Simulation summary

compound	symmetry	method	calculated band gap [eV]
LaAg₂Pb₂	I4/mmm	hybrid DFT (HSE06)	0.00